Computed values

## Co_3 cluster on α-cristobalite SiO2(101) with 4.9 single silanols per nm², most stable isomer lying flat on the surface
r2SCAN+rVV10 results
remark: may include a change of the surface itself
r_min(Co-Co) within the cluster: 2.20 angstrom
distance to the nearest surface O atom: 1.94 angstrom
net Bader charge of the cluster: 0.41 e
ms of the cluster (Hirshfeld, net): 5.2 μ_B
E_adh, frozen free-cluster reference (positive = bound): 1.21 eV